compacted SiO₂ glass, reaction Si-O + HCl → Si-Cl + H-O of one molecule with one Si-O bond, attack on the Si of an SiO4 unit at one 1.64 Å bond chosen for a low saddle point, leaving O shared by 2 Si with a bridging angle of 133° by r²SCAN+rVV10 (remark: this method missed its lab check on reaction energies; the glass is a bond-switching model) => energy of reaction from the separated gas molecule and glass, negative when energetically favored 0.34 eV
Cl diffusion along the (11-21)[1-100] symmetric tilt grain boundary in hcp Ru by PBEsol (remark: the same calculation in r2SCAN missed its lab check) => relative stability of substitutional Cl (energy above the lowest-energy Cl state there) 0.00 eV, energy of substitutional Cl paired with an Ru-site vacancy, relative to the lowest-energy Cl state there 0.99 eV, E(Cl interstitial or interstitialcy) − E(most stable Cl state there) 2.83 eV
1.3×10²¹ cm⁻³ Se-doped SiC (polytype 4H, P63mc, C-site dopant fraction 2.78%), periodic dopant array (neutral), hexagonal site, first shell 4 Si, lattice not relaxed for doping (undoped r2SCAN), Cs point group at the site, without SOC by TASK on r²SCAN geometries (remark: not checked against measurements; another form is close in energy, and other methods may prefer it; one dopant per cell can't show mixed charge states) => ratio of free-carrier concentration in the host bands to dopant concentration 0.00
Ba,W-codoped polar orthorhombic HfO₂ (Pca2₁) with 6.25% Ba and 6.25% W on the cation sites, zero stress, single Hf₂₈Ba₂W₂O₆₄ SQS cell, homogeneous polarization switching with polar and spacer layers interchanged by r2SCAN (remark: not checked against measurements; another path to the same state is lower) => ferroelectric switching barrier 21.4 meV per formula unit
surface reaction CH₃N(CH₂)CH₂CH(CH₃)O* → CH₃NCH₂CH(CH₃)O* + CH₂* on θ-phase CuAl₂(101) (Al/Cu termination) by rev-vdW-DF2 => transition-state C–N bond length for the bond being broken 2.21 Å, ν_imag of the transition state (magnitude, slab frozen) 292 cm⁻¹, transition-state net Bader charge of the adsorbate -1.97 e, ΔE_ZPE‡ for the forward reaction -0.14 eV
amorphous HfO2 with 6.7 OH per nm², band of the bend of OH bonded to two Hf (the highest in wavenumber of 6 such; one mode per cell), 1.2 nm² cell by r²SCAN+rVV10 (remark: not checked against measurements; one small patch, and a learned potential made the glass) => surface-normal component of the infrared intensity per cell 3.2 km/mol
SiH₂Cl* on TaSi₂(101̄2) (Si-terminated) with 6.5 I per nm² pre-adsorbed, simulation cell of 1.53 nm² in the surface plane by optB88-vdW//rev-vdW-DF2 (remark: the same calculation in rev-vdW-DF2 missed its lab check on clean surfaces; an adsorbed state may be short-lived; the search may have missed a lower arrangement of the layer) => reaction energy to form it from the gases SiH₄, HCl and H₂ -0.08 eV, change in E_ads with respect to the pristine surface (positive = less strongly bound) 1.50 eV
the aqueous cleavage of the Si-N bond of SiF3-N(SiH3)2 (a cluster model of silicon nitride) by acid hydrolysis with H3O⁺, 1 further explicit water, etchant at 1 mol/L, associative path by PBE0-D3(BJ)/SMD//B3LYP-D4 (remark: this method missed its lab check; the change with temperature is unreliable; with so few waters the barrier may be far off; ωB97M-V's Si-N barriers are far below those from measured etch rates) => log10 of the pseudo-first-order Eyring rate constant per bond in s⁻¹ at 80 °C and 1 mol/L etchant -2.3, log10 of the pseudo-first-order Eyring rate constant per bond in s⁻¹ at 160 °C and 1 mol/L etchant -0.9